Simulation summary

HSE06, with r²SCAN's spin-orbit correction run on trigonal ZrW₂O₈, wavelength: 213, thickness: 1000, diameter: 30, bias: 2, gap: HSE06, bands: semilocal finished: calculated photodiode band gap = 4.78 eV
HSE06, with r²SCAN's spin-orbit correction run on MgInAlSnSb₄ (space group I-4, no. 82), wavelength: 850, thickness: 1000, diameter: 20, bias: 1, gap: HSE06, bands: hse06 finished: calculated photodiode band gap = 0.87 eV
HSE06, with r²SCAN's spin-orbit correction run on ZnIn₂S₄ (space group I-4, no. 82) finished: calculated photodiode band gap = 2.65 eV
HSE06, with r²SCAN's spin-orbit correction and a shift set by hand run on Ba₇SrBi₄Al₄O₂₄ (space group P-43m, no. 215), wavelength: 580, thickness: 500, diameter: 5, bias: 0, gap: HSE06, bands: semilocal, shift: -0.04 (remark: with an input set by hand) finished: calculated photodiode band gap = 1.27 eV
HSE06, with r²SCAN's spin-orbit correction run on Ag₆PbBr₈ (space group Fm-3m, no. 225), wavelength: 266, thickness: 1200, diameter: 40, bias: 3, gap: HSE06, bands: semilocal finished: calculated photodiode band gap = 2.12 eV
HSE06, without spin-orbit coupling run on Ca₄MgAl₁₀C₁₀ (space group C2/m, no. 12), wavelength: 405, thickness: 400, diameter: 20, bias: 0.8, gap: HSE06, bands: semilocal finished: calculated photodiode band gap = 1.81 eV
HSE06, with r²SCAN's spin-orbit correction run on LaGaGeO₅ (space group Pbam, no. 55) finished: calculated photodiode band gap = 4.53 eV
HSE06, with r²SCAN's spin-orbit correction run on IrP₂ (space group P2₁/c, no. 14), wavelength: 630, thickness: 600, diameter: 10, bias: 0.5, gap: HSE06, bands: semilocal finished: calculated photodiode band gap = 1.16 eV
HSE06, with r²SCAN's spin-orbit correction run on Pd₂P₃S (space group C2/c, no. 15), wavelength: 630, thickness: 600, diameter: 10, bias: 0.5, gap: HSE06, bands: semilocal finished: calculated photodiode band gap = 1.47 eV
HSE06, with r²SCAN's spin-orbit correction run on CdZnAl₄O₈ (space group F-43m, no. 216), wavelength: 213, thickness: 1000, diameter: 30, bias: 2, gap: HSE06, bands: semilocal finished: calculated photodiode band gap = 5.05 eV
HSE06, with r²SCAN's spin-orbit correction run on Y₂CS (space group P6₃/mmc, no. 194), wavelength: 850, thickness: 600, diameter: 5, bias: 1.2, gap: HSE06, bands: hse06 finished: calculated photodiode band gap = 0.66 eV
HSE06, with r²SCAN's spin-orbit correction run on HfSnO₄ (space group Cmmm, no. 65) finished: calculated photodiode band gap = 4.12 eV
HSE06, with r²SCAN's spin-orbit correction run on InGeAsS (space group P3m1, no. 156), wavelength: 580, thickness: 500, diameter: 5, bias: 0, gap: HSE06, bands: semilocal finished: calculated photodiode band gap = 1.12 eV
HSE06, with r²SCAN's spin-orbit correction run on In₇Sb₃Te₆ (space group F222, no. 22), wavelength: 850, thickness: 800, diameter: 10, bias: 2.8, gap: HSE06, bands: hse06 finished: calculated photodiode band gap = 0.62 eV
G0W0@r²SCAN, with r²SCAN's spin-orbit correction run on Ge31Si (space group I-43m), wavelength: 940, thickness: 600, diameter: 5, bias: 1.2, gap: G0W0, bands: hse06 finished: calculated photodiode band gap = 0.63 eV
HSE06, with a shift set by hand run on CaMgAl₄C₄ (space group P2/m, no. 10), wavelength: 405, thickness: 400, diameter: 20, bias: 0.8, gap: HSE06, bands: semilocal, shift: -0.2 (remark: with an input set by hand) finished: calculated photodiode band gap = 1.83 eV
HSE06, with r²SCAN's spin-orbit correction run on Rb₂Ce₂S₅ (space group Cmce, no. 64) finished: calculated photodiode band gap = 1.33 eV
HSE06, with r²SCAN's spin-orbit correction run on BaZn2As2 (space group Pnma), wavelength: 940, thickness: 600, diameter: 5, bias: 1.2, gap: HSE06, bands: hse06 finished: calculated photodiode band gap = 0.63 eV
HSE06, with r²SCAN's spin-orbit correction run on BeIrSbTe2 (space group Pca21), wavelength: 430, thickness: 500, diameter: 20, bias: 1.2, gap: HSE06, bands: semilocal finished: calculated photodiode band gap = 1.46 eV
G0W0@r²SCAN, with r²SCAN's spin-orbit correction run on Ruddlesden–Popper Sr₃Sn₂O₇ (space group Cmc2₁, no. 36), wavelength: 193, thickness: 2000, diameter: 80, bias: 5, gap: G0W0, bands: semilocal finished: calculated photodiode band gap = 4.71 eV
HSE06, with r²SCAN's spin-orbit correction and a shift set by hand run on MgAlSbTe (space group Pmn2₁, no. 31), wavelength: 355, thickness: 2000, diameter: 80, bias: 5, gap: HSE06, bands: semilocal, shift: 0.83 (remark: with an input set by hand) finished: calculated photodiode band gap = 3.01 eV
HSE06, without spin-orbit coupling run on TiSi₃₉C₄₀ (space group Cm, no. 8), wavelength: 355, thickness: 2000, diameter: 80, bias: 5, gap: HSE06, bands: semilocal finished: calculated photodiode band gap = 2.91 eV
HSE06, with r²SCAN's spin-orbit correction run on PSe (space group P21/c) finished: calculated photodiode band gap = 2.89 eV
HSE06, with r²SCAN's spin-orbit correction run on Ca₃PbSe₄ (space group Pm-3m, no. 221), wavelength: 980, thickness: 1000, diameter: 20, bias: 1, gap: HSE06, bands: hse06 finished: calculated photodiode band gap = 0.30 eV
HSE06, with r²SCAN's spin-orbit correction and a shift set by hand run on PbSn₃O₈ (space group P2, no. 3), wavelength: 355, thickness: 2000, diameter: 50, bias: 3, gap: HSE06, bands: semilocal, shift: 0.6 (remark: with an input set by hand) finished: calculated photodiode band gap = 2.87 eV
HSE06, without spin-orbit coupling run on 4H-AlN (space group P63mc) finished: calculated photodiode band gap = 5.31 eV
HSE06, with r²SCAN's spin-orbit correction run on AlGe₈Sb (space group Imm2, no. 44) finished: calculated photodiode band gap = 0.53 eV
HSE06, with r²SCAN's spin-orbit correction run on MgAl₂SnAs₄ (space group I-4, no. 82), wavelength: 670, thickness: 2500, diameter: 30, bias: 5, gap: HSE06, bands: semilocal finished: calculated photodiode band gap = 1.42 eV
HSE06, with r²SCAN's spin-orbit correction run on Te₃Se (space group C2, no. 5) finished: calculated photodiode band gap = 0.66 eV
HSE06, with r²SCAN's spin-orbit correction run on In₃AsP₂ (space group Imm2, no. 44), wavelength: 670, thickness: 2000, diameter: 20, bias: 3, gap: HSE06, bands: semilocal finished: calculated photodiode band gap = 0.93 eV
HSE06, with r²SCAN's spin-orbit correction run on Bi₁₂SnO₂₀ (space group I23, no. 197), wavelength: 248, thickness: 2000, diameter: 50, bias: 3, gap: HSE06, bands: hse06 finished: calculated photodiode band gap = 3.33 eV
HSE06, with r²SCAN's spin-orbit correction run on ordered ZnTe₀.₁₂₅Se₀.₈₇₅ (space group F-43m, no. 216) finished: calculated photodiode band gap = 1.90 eV